Calculated properties

With PBEsol, we obtain for substitutional molybdenum on the zinc site (Mo_Zn) in ZnO (in the q = +4 charge state) (remark: rough, as a distortion around the defect is nearly unstable) a k_stretch(Mo–O) for the nearest O of 28.8 eV/Å² and a Mo–O stretching force constant for the 2nd to 4th nearest O atoms of 27.1 eV/Å².
Calculations on H_i at the (111) twin boundary in MnP-type NiSi (1.14 nm² per solute atom) with RPBE (remark: not checked against measurements; the cut leaves faces that lie above the crystal's plain ones) yield a Δ(2γ_int) per solute atom in the Rice-Wang model, solute at its most stable site on either fracture surface (negative = embrittling) of -0.95 eV.